Calculated properties

According to PBEsol ΔSCF on r2SCAN geometries, a Ti atom (bonded to 1 H at 1.79 Å, 3 N at 2.06 to 2.12 Å and 1 O at 2.54 Å; bonded to the added H; in the electrode's outer plane that the polarization points away from) at interstitial H (1.8 Å into the orthorhombic Hf0.5Zr0.5O2 from the electrode's outer plane that the polarization points away from) in a stack of orthorhombic Hf$_{0.5}$Zr$_{0.5}$O$_{2}$ capacitor with TiN(111) electrodes (remark: atoms' shifts narrowly missed their lab check; one small model of the interface; the stack's own moments are left out) has a Ti 2p BE shift vs. the same atom without the defect of 0.12 eV, an initial-state term of ΔE$_{B}$(Ti 2p) relative to the same atom in the defect-free model of 0.03 eV and a final-state term of ΔE$_{B}$(Ti 2p) relative to the same atom in the defect-free model of 0.09 eV. At the r2SCAN ΔSCF level, Ti on In's site next to Zn on In's site in bixbyite In2O3 in Ia-3 (charge 0, on the In site with 6 O at 2.18 Å and the In site with 6 O at 2.13 to 2.23 Å, atom: Ti with 6 O at 1.86 to 2.14 Å, part of the defect) (remark: such values missed their lab check, which had only other elements) shows a Ti 2p core-level shift with respect to Ti_In in the +1 charge state of -0.46 eV, an initial-state term of ΔE$_{B}$(Ti 2p) (reference: Ti on the In site, defect charge +1) of -0.51 eV and a final-state component of the Ti 2p CLS (vs. Ti_In with q = +1) of 0.05 eV. At the PBEsol ΔSCF on r2SCAN geometries level, Ca on Al's site next to Ti on Al's site in wurtzite AlN in P63mc (charge 0, atom: Ti with 4 N at 1.85 to 1.96 Å, part of the defect) (remark: such values missed their lab check, which had only other elements) shows a Ti 2p core-level shift with respect to Ti_Al in the +1 charge state of -0.74 eV. According to HSE06 ΔSCF on r2SCAN geometries, the Ca$_{Hf}$–Ti$_{Hf}$ center in m-hafnium dioxide (charge -2, atom: Ti with 7 O at 1.78 to 2.56 Å, part of the defect) (remark: such values missed their lab check, which had only other elements) has a Ti 2p core-level shift with respect to Ti_Hf in the 0 charge state of -0.62 eV. According to HSE06 ΔSCF on r2SCAN geometries, vanadium (V, which isn't a vacancy) on Ti's site in tetragonal SrTiO3 in I4/mcm (charge +1, atom: Ti with 6 O at 1.85 to 2.15 Å, 3.9 Å from the defect) (remark: such values missed their lab check, which had only other elements) has a Ti 2p binding energy shift with respect to the pristine bulk of -0.05 eV. According to PBEsol ΔSCF on r2SCAN geometries, a Ti atom (bonded to 5 N at 2.06 to 2.12 Å; 2.2 Å from the defect's centre; 2.1 Å into the electrode from the electrode's outer plane) at an N vacancy (4.2 Å into the electrode from the electrode's outer plane) in a stack of TiN(001)/m-HfO$_{2}$(010)/TiN(001) stack (remark: atoms' shifts narrowly missed their lab check; one small model of the interface; the stack has a lower, rebuilt form) has a Ti 2p BE shift vs. the same atom without the defect of -0.20 eV, an initial-state term of ΔE$_{B}$(Ti 2p) relative to the same atom in the defect-free model of -0.26 eV and a final-state term of ΔE$_{B}$(Ti 2p) relative to the same atom in the defect-free model of 0.06 eV.